barium monoferrite (BaFe2S4) [I4/m], +2.4% biaxial strain in the (001) plane, other dimensions held
functional: MACE-MPA-0 (machine-learned potential)
strain energy: 5.579 meV/atom
average in-plane stress (σ$_{xx}$ + σ$_{yy}$)/2 (tensile > 0): 1.658 GPa